Calculated properties

Formula  Symmetry  Functional  Average distance from the Hf site to its 14 nearest neighbors [Å]
HfTi2NiSi4  Pm, monoclinic  PBE  2.992